First-principles data

Ag$_{2}$CdSnSTe$_{3}$ (P1) was studied in DFT-r2SCAN, where its volume equals 31.4 Å³/atom.
Within PET-OMat-S (machine-learned potential), Sr2AgAl (P21/m) (remark: doubtful: it relaxed to a cell whose proportions differ from the given one's by over 8%) is found to have a formation energy of -0.23 eV/atom.
BaIrGe (P4/nmm) was studied in HSEsol, where its calculated band gap equals 0.00 eV.
Al$_{5}$Ga$_{3}$Sb$_{4}$As$_{4}$ (Cm) was studied in DFT-HSE06, where its calculated smallest direct gap equals 0.725 eV and its hole mass (harmonic mean over directions) equals 0.232 m_e.
Within DFT-PBEsol, V2MoGe6 (C222) is found to have a volume of 14.4 Å³/atom.
Ta$_{2}$WGe$_{2}$ (P4/mbm) was studied in PET-OMat-S (machine-learned potential) (remark: without LO-TO splitting), where its highest zone-center phonon frequency equals 279 cm-1.
InAl$_{5}$SbAs$_{5}$ (P3m1) (at 1 GPa) was studied in PBE0, where its calculated smallest direct gap equals 1.928 eV and its median energy of the optical transitions equals 5.513 eV.
Cr$_{6}$AlSi (P4/mmm) was studied in DFT-PBEsol (remark: doubtful), where its net magnetic moment equals 0.54 μB/atom.
Within r²SCANh, CaCoS$_{2}$O$_{8}$ (C2/m) is found to have a calculated band gap of 3.71 eV.
Within MS0, SrAg$_{2}$Al$_{3}$ (P6/mmm) is found to have a density of states within about 0.2 eV of the Fermi level of 0.259 states/eV per atom.
Within DFT-PBEsol, CrFe$_{5}$Al$_{4}$ (P4/mmm) is found to have a formation energy of -0.30 eV/atom.
Sc$_{4}$CoAu$_{2}$Ga (R$\bar{3}$m) was studied in r²SCAN+rVV10, where its volume equals 18.0 Å³/atom.
Within PET-OMAD-S (machine-learned potential), SnGe (P2$_{1}$) is found to have a bulk modulus of 44 GPa.
Hg$_{3}$ZnSe$_{2}$Te$_{2}$ (R3m) was studied in Stillinger-Weber (force field), where its volume equals 29.5 Å³/atom.
Within DFT-r2SCAN, LaCo$_{2}$B$_{2}$ (I4/mmm) (+1.5% uniaxial strain along [001]) is found to have a volume of 13.3 Å³/atom.
Tl$_{2}$PbBr$_{4}$ (C2/m) (-1.2% uniaxial strain along [100]) was studied in DFT-HSE06, where its calculated smallest direct gap equals 2.968 eV, its energy relative to the unstrained cell equals 0.103 meV/atom and its uniaxial stress, positive in tension equals -0.061 GPa.
Within PET-OMat-S (machine-learned potential), Ni$_{2}$AuCuIn$_{8}$ (P422) is found to have a volume of 20.1 Å³/atom.
Within PET-OMAD-S (machine-learned potential), In2Al3N4P (I-4m2) is found to have a lowest optical phonon at the zone centre (negative if imaginary) of 50.46 cm⁻¹.
Within PET-OMat-S (machine-learned potential), CoCuAl (I4mm) (remark: without LO-TO splitting) is found to have a highest zone-center phonon frequency of 312 cm-1.
Within PET-OMat-S (machine-learned potential), Co2Si-type Ni$_{2}$Ge is found to have a formation energy of -0.30 eV/atom. Measurements on it find a formation enthalpy of -110.1 kJ/mol, or -0.3804 eV/atom.
Within DFT-r2SCAN, PtCu$_{3}$ (Pm$\bar{3}$m) (+3% uniaxial strain along [110]) (remark: doubtful) is found to have a mean Fermi velocity of 5.780 10⁵ m/s.
Within DFT-r2SCAN, AcFeO$_{6}$I (P312) is found to have a formation energy of -1.75 eV/atom.
Ta$_{2}$MoO$_{8}$ (Cmm2) (+2.4% biaxial strain in the (100) plane) was studied in DFT-PBEsol, where its volume equals 14.3 Å³/atom.
SnPt2S2Se4 (P3m1) (+2.4% uniaxial strain along [1-100]) was studied in r²SCAN+D3(BJ), where its volume equals 21.9 Å³/atom.
Within DD-r²SCANH, CTe$_{2}$ (Pbcn) is found to have a calculated smallest direct gap of 1.931 eV.
monoclinic ZnWO$_{4}$ (-1% uniaxial strain along [001]) was studied in DFT-HSE06, where its longest distance from O to its first shell of neighbours equals 2.132 Å and its mean transverse strain equals 0.391 %.
Within DFT-PBEsol, HfRh4In2Si (P4/mmm) (-2% biaxial strain in the (001) plane) (remark: doubtful) is found to have an energy relative to the unstrained cell of 7.849 meV/atom.
Within WC, PtCo$_{2}$Ni$_{9}$ (P4/mmm) (at 4 GPa) is found to have a density of states within about 0.4 eV of the Fermi level of 1.369 states/eV per atom, a spin polarisation near the Fermi level of -66.84 % and a largest spin moment on one atom of 1.755 μB.
Within MACE-MPA-0 (machine-learned potential), V2Ni12Si7 (P-3) is found to have an elastic constant C44 of 113.8 GPa, a Poisson's ratio (Hill average) of 0.375, a longitudinal speed of sound in a polycrystal of 5.673 km/s, a transverse speed of sound in a polycrystal of 2.540 km/s and an elastic Debye temperature of 375.0 K.
Within MACE-MPA-0 (machine-learned potential), Fe$_{2}$Co$_{5}$Ni$_{3}$ (C2/m) is found to have a formation energy of 0.00 eV/atom.
GaSiO$_{3}$ (P$\bar{3}$1m) was studied in BLYP, where its mean electron effective mass equals 0.35 m_e.
Within r²SCAN+rVV10, CsKTl$_{2}$Se$_{4}$ (I422) (I422 order with 33% unlike pairs) (remark: doubtful: it includes the strain energy of another functional's geometry) is found to have an energy relative to the I422 order with 100% unlike pairs of -6.147 meV/atom.